Calculated properties

r2SCAN+rVV10, from the optical spectrum predicts that monoclinic Bi₂O₄F (#15) has a plasma energy of the free electrons of 2.49 eV.
r2SCAN+rVV10, from the optical spectrum gives tetragonal Sn₂SbO₆ (#136) a plasma energy of the free electrons of 2.68 eV.
r2SCAN, from the optical spectrum gives tetragonal LiGe (#141) a plasma energy of the free electrons of 4.98 eV.
PBEsol, from the optical spectrum gives rhombohedral Ta₂Zn₃Al₁₄Ge (#166) (wavelength: 633, thickness: 10) a plasma energy of the free electrons of 4.40 eV.